Formula & Case & Functional & Remark & ¹⁷O C_Q [MHz] & Quadrupole asymmetry parameter η \\
\hline
InGaZnO₄ (amorphous, low density, 5.24 g/cm³) & O atom (bonded to 2 In, 1 Ga and 1 Zn at 1.83 to 2.54 Å), defect-free, quenched sample 5 & r2SCAN & such values missed their lab check; a learned potential made the glass; the sign means little, as η is near 1 & 2.13 & 0.99 \\